Crystal & Space group & System & Functional & EA [eV] \\
\hline
Cl₂O₃RbSeY(010) slab & P-1 & O termination above Cl, from the bulk band edges & DFT-HSE06 & 1.84 \\
K₂ZnCl₄ (potassium zinc chloride) & Pna2₁ & (110)-oriented surface, 2 Cl termination above K, from the bulk band edges & DFT-HSE06 & 1.35 \\
TlF₃ (thallium(III) fluoride) & Pnma & (100)-oriented surface, F termination above 2 F, Tl and F, from the bulk band edges & DFT-HSE06 & 8.58 \\
LiSrBS3 & Pnma & (100) surface, ending in half a plane of Li over S, from the bulk band edges & DFT-r2SCAN & 2.68 \\